Simulation summary

fluorine incorporated in place of oxygen in an amorphous InGaZnO4 network quenched at 270 kelvin per picosecond, fourfold O site in the pristine host, with Ga at 1.84 Å, Zn at 2.05 and 2.18 Å, and In at 2.14 Å; DD-PBE0 (remark: a learned potential made the glass; not checked against measurements; one site in one model); E_c − ε(+/-): -0.40 eV